Simulation summary

Q: What does hybrid DFT (HSE06) give for ordered Cs₁.₅Rb₀.₅PbSi (#112)?
A: The computed direct band gap is 1.18 eV, the computed SOC-corrected band gap is 1.04 eV, the mass per unit volume is 4.39 g/cm3 and the E_compound − E_competing phases is 21 meV atom⁻¹.

Task: estimate the r²SCAN+DMFT at 600 K with no U on the anions, paramagnetic, at long wavelengths result for GeNi₇O₁₂ (#5).
Answer: long-wavelength refractive index from DMFT 3.56

Task: estimate the DFT (PBEsol) result for the zirconium germanide Zr₂Ge (#139).
Answer: bulk elastic modulus 129 GPa

Task: estimate the Boltzmann equation in r²SCAN result for TiPdPb (Fmm2) (temperature: 300).
Answer: Tr(κ_L)/3 (r2SCAN, T = 300 K) 1.65 W/(m·K), smallest eigenvalue of the κ_L tensor at 300 K (r2SCAN-BTE) 1.56 W/(m·K), κ_L anisotropy (max/min) at 300 K from the r²SCAN phonon BTE 1.13 and ⟨Γ/ω⟩ (phonon BTE, r2SCAN, 300 K) 1.60 %